Computed values

## AuBi₂Sr, (100) film, ≈7-Å-thick layer with the outermost Sr substituted by Ca, indices in the ordered crystal's lattice basis
PBEsol results
density of states within about 0.2 eV of the Fermi level: 0.586 states/eV per atom

## Co₂P₂Ti (P3̄m1)
BEEF-vdW results
density of states within about 0.2 eV of the Fermi level: 0.749 states/eV per atom

## Mg2Sc3Pd4 (P-3m1)
rev-vdW-DF2 results
density of states within about 0.2 eV of the Fermi level: 0.748 states/eV per atom

## AuHf₄N₂Zn (P6̄m2), (112̄0) face, film thickness 6.4 Å
HSE06 results
density of states within about 0.2 eV of the Fermi level: 0.474 states/eV per atom

## N₃ScZr₂ (P3̄m1), (101̄0) face, film thickness 11.1 Å
HSE06 results
density of states within about 0.2 eV of the Fermi level: 0.250 states/eV per atom

## AgBaMg (P4/nmm), (100) face, film thickness 11.7 Å
vdW-DF-cx results
remark: doubtful
density of states within about 0.2 eV of the Fermi level: 0.773 states/eV per atom

## CoIr (I4₁/amd), (001) face, film thickness 3.7 Å
PBEsol+SOC results
density of states within about 0.2 eV of the Fermi level: 1.905 states/eV per atom
largest spin moment on one atom: 1.186 μB
largest orbital moment on one atom, in size: 0.072 μB

## CaInMg (P4/nmm)
r²SCAN+SOC results
remark: doubtful
density of states within about 0.2 eV of the Fermi level: 0.408 states/eV per atom

## BaLa₃, (11-20) film, thickness of about 11 Å, with substitution of the outermost Ba by Ca
r²SCAN results
density of states within about 0.2 eV of the Fermi level: 1.542 states/eV per atom

## C54 TiGe2 (Fddd), (110) surface, 6.5 Å film
HSE12 results
density of states within about 0.2 eV of the Fermi level: 0.334 states/eV per atom

## ordered ScP₀.₅As₀.₅ (R3̄m), (112̄0) face, film thickness 5.6 Å
HISS results
density of states within about 0.2 eV of the Fermi level: 0.228 states/eV per atom

## AlCTaZr (P6₃mc)
r²SCAN results
density of states within about 0.2 eV of the Fermi level: 0.316 states/eV per atom